Calculated properties

* tetragonal ErScZr$_2$Ru$_4$ [P4mm]: HSE06 (remark: 4f levels left out) calculated bandgap energy 0.0 eV